| Crystal | Space group | Case | Method | Frequency ω at which the normalized cumulative κ_L reaches 50% [cm-1] | Frequency ω at which the normalized cumulative κ_L reaches 90% [cm-1] |
|---|---|---|---|---|---|
| TaRu7 | P-6m2 | at 600 K | r²SCAN | 115 | 192 |
| Ba₃ZnTiWO₉ | P6₃mc | 300 K | r²SCAN | 57 | 222 |
| Ta₂Ir₂InSb | I4̄2d | 300 K | r²SCAN | 66 | 129 |
| chalcopyrite CdSnAs₂ | - | 300 K | r2SCAN+rVV10 | 29 | 76 |
| Li₁₆Nb₂ON₈ | R3̄ | 600 K | r²SCAN | 92 | 231 |
| Ba₃Al₂P₄ | Pnma | 300 K | r2SCAN+rVV10 | 34 | 121 |
| CsYbSe₂ | P6₃/mmc | 300 K | r2SCAN+rVV10 | 42 | 74 |
| rock-salt NbC | - | 600 K | r²SCAN | 157 | 209 |
| HfVO4 | P2/c | at 300 K | r2SCAN+U | 71 | 294 |
| SnGeO₄ | Cmmm | 300 K | r²SCAN | 109 | 249 |
| Mg2MnAsO6 | P1 | at 300 K | r2SCAN+U | 100 | 211 |
| half-Heusler LuNiBi | - | 300 K | r²SCAN | 59 | 114 |